Calculated properties

- V_O near the m-HfO2(001)/a-SiO2 interface, m-HfO2, 2.6 Å from interface 2, 4×Hf coordination: HSE06 (remark: one site in one model; this method missed its lab check) ε_vert(+1→0) − E_VBM(monoclinic HfO2) 5.14 eV, structural relaxation energy after vertical charging, q = +1 to q = 0 1.11 eV, ε_vert(0→+1) − E_VBM(monoclinic HfO2) 2.88 eV, structural relaxation energy after vertical charging, q = 0 to q = +1 1.15 eV, mass-weighted displacement ΔQ between charge states +1 and 0 4.2 amu^½ Å